Crystal & Symmetry & System & Functional & Remark & Initial-state Sr 3d binding-energy shift from the perfect crystal (mean over 6 atoms 3.4 Å from the defect's centre, the lower in value of 2 sorts there) [eV] & Initial-state Sr 3d binding-energy shift from the perfect crystal (mean over 2 atoms 3.4 Å from the defect's centre, the higher in value of 2 sorts there) [eV] & Initial-state Ti 2p binding-energy shift from the perfect crystal (mean over 6 atoms 3.9 Å from the defect's centre) [eV] \\
\hline
tetragonal SrTiO3 & I4/mcm & Cd on Ti's site, charge -2 & DFT (r2SCAN) & such values missed their lab check, which had only other elements & 0.05 & 0.14 & -0.31 \\